First-principles data

When the Y-Ag-In compound Y₆Ag₂In (space group No. 71) is calculated with DFT (r2SCAN), the electrons per atom (filled shells, Y 4d) is 2.0, the band centre from the Fermi level (filled shells, Y 4d) is -1.29 eV, the electrons per atom (filled shells, Ag 4d) is 9.7, the band centre from the Fermi level (filled shells, Ag 4d) is -5.47 eV, the electrons per atom (filled shells, In 5s) is 1.2 and the band centre from the Fermi level (filled shells, In 5s) is -5.73 eV.

When the Ca-Rh-Ga compound Ca₂RhGa₁₂ (space group No. 123) is calculated with DFT (r2SCAN), the electrons per atom (filled shells, Rh 4d) is 8.4, the band centre from the Fermi level (filled shells, Rh 4d) is -2.71 eV, the electrons per atom (filled shells, Ga 4s) is 1.1, the band centre from the Fermi level (filled shells, Ga 4s) is -6.70 eV, the electrons per atom (filled shells, Ga 4p) is 2.2 and the band centre from the Fermi level (filled shells, Ga 4p) is -3.56 eV.

When MgTa₂P₆O₂₁ (space group No. 14) is calculated with DFT (r2SCAN), the electrons per atom (filled shells, Ta 5d) is 2.3, the band centre from the valence band top (filled shells, Ta 5d) is -4.95 eV, the electrons per atom (filled shells, P 3p) is 1.1, the band centre from the valence band top (filled shells, P 3p) is -5.46 eV, the electrons per atom (filled shells, O 2p) is 5.0 and the band centre from the valence band top (filled shells, O 2p) is -3.01 eV.

We ran r2SCAN+U+rVV10 on the cesium manganese titanium bromide CsMnTiBr₆ (space group No. 5) and found that its electrons per atom (filled shells, Br 4p) is 5.5 and its band centre from the valence band top (filled shells, Br 4p) is -2.44 eV.

When the bismuth iridium bromide Bi₃₄Ir₃Br₃₇ (space group No. 1) is calculated with r2SCAN+rVV10, the electrons per atom (filled shells, Bi 6s) is 1.9, the band centre from the valence band top (filled shells, Bi 6s) is -10.53 eV, the electrons per atom (filled shells, Bi 6p) is 2.6, the electrons per atom (filled shells, Ir 5d) is 8.1, the band centre from the valence band top (filled shells, Ir 5d) is -2.36 eV and the electrons per atom (filled shells, Br 4p) is 5.4.

We ran DFT (r2SCAN) on the iron rhodium antimonide FeRh₃Sb₈ (space group No. 10) and found that its electrons per atom (filled shells, Sb 5p) is 3.2 and its band centre from the Fermi level (filled shells, Sb 5p) is -3.23 eV.

When TiMo7 (space group R-3m) is calculated with DFT (r2SCAN), the electrons per atom (filled shells, Ti 3d) is 2.8, the band centre from the Fermi level (filled shells, Ti 3d) is -1.74 eV, the electrons per atom (filled shells, Mo 4d) is 5.2 and the band centre from the Fermi level (filled shells, Mo 4d) is -2.65 eV.

When the Sc-Au-Ga compound ScAuGa₂ (space group No. 123) is calculated with DFT (r2SCAN), the electrons per atom (filled shells, Sc 3d) is 2.0, the band centre from the Fermi level (filled shells, Sc 3d) is -2.13 eV, the electrons per atom (filled shells, Au 5d) is 9.5, the band centre from the Fermi level (filled shells, Au 5d) is -5.13 eV, the electrons per atom (filled shells, Ga 4s) is 1.2 and the band centre from the Fermi level (filled shells, Ga 4s) is -6.27 eV.

We ran r2SCAN+rVV10 on Ca3LaAs3 (space group P213) and found that its electrons per atom (filled shells, La 5d) is 2.1, its electrons per atom (filled shells, La 4f) is 0.2, its band centre from the valence band top (filled shells, La 4f) is -1.12 eV, its electrons per atom (filled shells, As 4s) is 1.7, its band centre from the valence band top (filled shells, As 4s) is -9.63 eV and its electrons per atom (filled shells, As 4p) is 4.6.

When the Ba-Ca-Pd-Al compound BaCaPd₂Al₄ (space group No. 38) is calculated with DFT (r2SCAN), the electrons per atom (filled shells, Ba 5p) is 5.9, the band centre from the Fermi level (filled shells, Ba 5p) is -13.64 eV, the electrons per atom (filled shells, Pd 4d) is 9.4, the band centre from the Fermi level (filled shells, Pd 4d) is -3.87 eV, the electrons per atom (filled shells, Al 3p) is 2.5 and the band centre from the Fermi level (filled shells, Al 3p) is -2.62 eV.

We ran DFT (r2SCAN) on ZrTi2NiPd3As4 (space group Pm) and found that its electrons per atom (filled shells, Zr 4d) is 3.1, its band centre from the Fermi level (filled shells, Zr 4d) is -3.04 eV, its electrons per atom (filled shells, Ti 3d) is 2.9, its band centre from the Fermi level (filled shells, Ti 3d) is -2.21 eV, its electrons per atom (filled shells, Ni 3d) is 8.9 and its band centre from the Fermi level (filled shells, Ni 3d) is -2.16 eV.

When the yttrium zinc aluminum germanide Y₃ZnAl₃Ge₂ (space group No. 189) is calculated with DFT (r2SCAN), the electrons per atom (filled shells, Ge 4s) is 1.3, the band centre from the Fermi level (filled shells, Ge 4s) is -9.03 eV, the electrons per atom (filled shells, Ge 4p) is 3.0 and the band centre from the Fermi level (filled shells, Ge 4p) is -2.97 eV.

When the magnesium cobalt chromium sulfide Mg₂Co₃CrS₈ (space group No. 166) is calculated with DFT (r2SCAN), the electrons per atom (filled shells, Co 3d) is 7.6, the band centre from the valence band top (filled shells, Co 3d) is -1.41 eV, the electrons per atom (filled shells, Cr 3d) is 4.7, the band centre from the valence band top (filled shells, Cr 3d) is -1.89 eV, the electrons per atom (filled shells, S 3p) is 4.8 and the band centre from the valence band top (filled shells, S 3p) is -3.09 eV.

We ran DFT (r2SCAN) on Li6Gd2UN6 (space group P-31m) and found that its electrons per atom (filled shells, Gd 5d) is 1.6, its band centre from the valence band top (filled shells, Gd 5d) is -2.21 eV, its electrons per atom (filled shells, Gd 4f) is 7.1, its band centre from the valence band top (filled shells, Gd 4f) is -3.18 eV, its electrons per atom (filled shells, U 6d) is 2.1 and its band centre from the valence band top (filled shells, U 6d) is -2.81 eV.

When GdBi2O4Cl (space group P4/mmm) is calculated with DFT (r2SCAN), the electrons per atom (filled shells, Bi 6p) is 1.4, the band centre from the valence band top (filled shells, Bi 6p) is -3.34 eV, the electrons per atom (filled shells, O 2p) is 5.0, the band centre from the valence band top (filled shells, O 2p) is -2.21 eV, the electrons per atom (filled shells, Cl 3p) is 5.6 and the band centre from the valence band top (filled shells, Cl 3p) is -1.92 eV.

We ran DFT (r2SCAN) on Pd₈GeTe₂ (space group No. 12) and found that its electrons per atom (filled shells, Te 5s) is 1.7, its band centre from the Fermi level (filled shells, Te 5s) is -12.83 eV, its electrons per atom (filled shells, Te 5p) is 4.0 and its band centre from the Fermi level (filled shells, Te 5p) is -5.15 eV.

We ran DFT (r2SCAN) on the Nb-W-Rh compound Nb₄W₃Rh (space group No. 47) and found that its electrons per atom (filled shells, Nb 4d) is 4.2, its band centre from the Fermi level (filled shells, Nb 4d) is -2.56 eV, its electrons per atom (filled shells, W 5d) is 5.0, its band centre from the Fermi level (filled shells, W 5d) is -2.26 eV, its electrons per atom (filled shells, Rh 4d) is 8.2 and its band centre from the Fermi level (filled shells, Rh 4d) is -3.46 eV.

When the Ba-Sr-Sn compound BaSrSn₆ (space group No. 187) is calculated with DFT (r2SCAN), the electrons per atom (filled shells, Ba 5p) is 6.0, the band centre from the Fermi level (filled shells, Ba 5p) is -14.05 eV, the electrons per atom (filled shells, Sn 5s) is 1.7, the band centre from the Fermi level (filled shells, Sn 5s) is -6.90 eV, the electrons per atom (filled shells, Sn 5p) is 2.8 and the band centre from the Fermi level (filled shells, Sn 5p) is -2.80 eV.

We ran DFT (r2SCAN) on the Ta-Ni-Ir-Zn compound TaNiIrZn (space group No. 216) and found that its electrons per atom (filled shells, Zn 3d) is 9.9 and its band centre from the Fermi level (filled shells, Zn 3d) is -7.53 eV.

We ran DFT (r2SCAN) on the barium platinum hafnium oxide Ba₂PtHfO₆ (space group No. 225) and found that its electrons per atom (filled shells, O 2p) is 5.1 and its band centre from the valence band top (filled shells, O 2p) is -2.89 eV.

When the copper manganese tantalum sulfide Cu₆MnTaS₈ (space group No. 115) is calculated with DFT (r2SCAN), the electrons per atom (filled shells, Cu 3d) is 9.6, the band centre from the valence band top (filled shells, Cu 3d) is -2.32 eV, the electrons per atom (filled shells, Mn 3d) is 5.6, the band centre from the valence band top (filled shells, Mn 3d) is -2.97 eV, the electrons per atom (filled shells, Ta 5d) is 4.0 and the electrons per atom (filled shells, S 3p) is 4.7.

When the Zr-Rh-Zn compound Zr₄RhZn₃ (space group No. 123) is calculated with DFT (r2SCAN), the electrons per atom (filled shells, Zr 4d) is 3.4, the band centre from the Fermi level (filled shells, Zr 4d) is -2.07 eV, the electrons per atom (filled shells, Rh 4d) is 8.3, the band centre from the Fermi level (filled shells, Rh 4d) is -3.18 eV, the electrons per atom (filled shells, Zn 3d) is 9.9 and the band centre from the Fermi level (filled shells, Zn 3d) is -7.40 eV.

When the W-Fe-Rh-Pt compound WFeRhPt (space group No. 119) is calculated with DFT (r2SCAN), the electrons per atom (filled shells, Pt 5d) is 8.8 and the band centre from the Fermi level (filled shells, Pt 5d) is -4.61 eV.

When Ca₁₀P₆O₂₄Se (space group No. 147) is calculated with DFT (r2SCAN), the electrons per atom (filled shells, P 3p) is 1.0, the band centre from the valence band top (filled shells, P 3p) is -6.00 eV, the electrons per atom (filled shells, O 2p) is 5.2, the band centre from the valence band top (filled shells, O 2p) is -3.69 eV, the electrons per atom (filled shells, Se 4p) is 5.4 and the band centre from the valence band top (filled shells, Se 4p) is -0.29 eV.

We ran DFT (r2SCAN) on the V-Cr-Ga compound V₃Cr₂Ga₃ (space group No. 44) and found that its electrons per atom (filled shells, Ga 4p) is 2.5 and its band centre from the Fermi level (filled shells, Ga 4p) is -3.31 eV.

We ran DFT (r2SCAN) on Y₈GeSe₃S₃ (space group No. 166) and found that its electrons per atom (filled shells, Y 4d) is 2.1, its electrons per atom (filled shells, Ge 4s) is 1.3, its band centre from the Fermi level (filled shells, Ge 4s) is -8.64 eV, its electrons per atom (filled shells, Ge 4p) is 3.2, its band centre from the Fermi level (filled shells, Ge 4p) is -2.14 eV and its electrons per atom (filled shells, Se 4p) is 4.6.

When the V-W-Mo compound V₅WMo₆ (space group No. 71) is calculated with DFT (r2SCAN), the electrons per atom (filled shells, V 3d) is 3.9, the band centre from the Fermi level (filled shells, V 3d) is -1.65 eV, the electrons per atom (filled shells, W 5d) is 4.9, the band centre from the Fermi level (filled shells, W 5d) is -2.74 eV, the electrons per atom (filled shells, Mo 4d) is 5.3 and the band centre from the Fermi level (filled shells, Mo 4d) is -2.27 eV.

We ran DFT (r2SCAN) on Co₂Y₂GeC (space group No. 71) and found that its electrons per atom (filled shells, Y 4d) is 2.0, its band centre from the Fermi level (filled shells, Y 4d) is -2.69 eV, its electrons per atom (filled shells, Co 3d) is 7.9, its band centre from the Fermi level (filled shells, Co 3d) is -2.23 eV, its electrons per atom (filled shells, Ge 4s) is 1.4 and its band centre from the Fermi level (filled shells, Ge 4s) is -9.48 eV.

When Fe14IrGe (space group Cmmm) is calculated with DFT (r2SCAN), the electrons per atom (filled shells, Fe 3d) is 6.7, the band centre from the Fermi level (filled shells, Fe 3d) is -2.52 eV, the electrons per atom (filled shells, Ir 5d) is 8.1, the band centre from the Fermi level (filled shells, Ir 5d) is -3.60 eV, the electrons per atom (filled shells, Ge 4s) is 1.5 and the band centre from the Fermi level (filled shells, Ge 4s) is -9.92 eV.

We ran DFT (r2SCAN) on the cesium rubidium zirconium oxide CsRbZrO₃ (space group No. 15) and found that its electrons per atom (filled shells, O 2p) is 5.1 and its band centre from the valence band top (filled shells, O 2p) is -1.20 eV.

We ran DFT (r2SCAN) on ScPdAs (space group P-62m) and found that its electrons per atom (filled shells, As 4p) is 4.0 and its band centre from the Fermi level (filled shells, As 4p) is -4.13 eV.

When Ga₂Na₂O₂SeS (space group No. 6) is calculated with DFT (r2SCAN), the electrons per atom (filled shells, Se 4p) is 4.7, the band centre from the valence band top (filled shells, Se 4p) is -1.29 eV, the electrons per atom (filled shells, S 3p) is 4.8 and the band centre from the valence band top (filled shells, S 3p) is -1.51 eV.